BaLiBr3 (Ama2) by hybrid DFT (HSE06) -> theoretical band-gap energy 5.2 eV
K2Se3 (Cmc21) by an optimally tuned hybrid with spin-orbit coupling -> theoretical band-gap energy 2.1 eV
MoRa2O5 (Pna21) by hybrid DFT (HSE06) -> theoretical band-gap energy 4.3 eV
NbAgO3 (R3c) by hybrid DFT (HSE06) -> theoretical band-gap energy 3.4 eV [measured: NbAgO3 (phase not stated): band gap = 2.9 eV]
ArCl2 (Ibam) by hybrid DFT (HSE06) -> theoretical band-gap energy 3.8 eV
α-CrHgO4 by hybrid DFT (HSE06) -> theoretical band-gap energy 2.8 eV
LaTaO4 (Cmc21) by hybrid DFT (HSE06) -> theoretical band-gap energy 4.9 eV
BaLi2GeSe4 (I-42m) by hybrid DFT (HSE06) -> theoretical band-gap energy 2.3 eV [measured: band gap = 2.4 eV (tetragonal)]
Ho2BaS4 (Pnma) by r2SCAN+rVV10 (remark: 4f levels left out) -> theoretical band-gap energy 2.0 eV
BaC4O4 (I4/mcm) by DD-r2SCANH with spin-orbit coupling -> theoretical band-gap energy 5.7 eV
CdSbS2Br (C2/m) by hybrid DFT (HSE06) -> theoretical band-gap energy 2.3 eV
CdCaCl4 (R-3m) by r2SCAN+rVV10 -> theoretical band-gap energy 4.4 eV